Calculated properties

HSE06 hybrid DFT gives a two-dimensional crystal of BiSbSe2Te (remark: doubtful: it includes the strain energy of another functional's geometry) an energy of mixing from Bi2Se2Te and Sb2Se2Te as such sheets of -3.529 meV/atom.
PET-MAD-S 1.6 (machine-learned potential) gives a two-dimensional crystal of BiSb3Se4Te2 an energy of mixing from Bi2Se2Te and Sb2Se2Te as such sheets of -1.062 meV/atom.